Simulation summary

A neutral Rh-on-Hf antisite in Hf<sub>3</sub>Rh<sub>2</sub>Al<sub>3</sub> (P-62m, no. 189) (supercell size: 24 atoms) was studied in DFT-HSE06, where its density of electronic states g(E) within roughly 0.4 eV on either side of the Fermi level equals 0.403 states/eV per atom.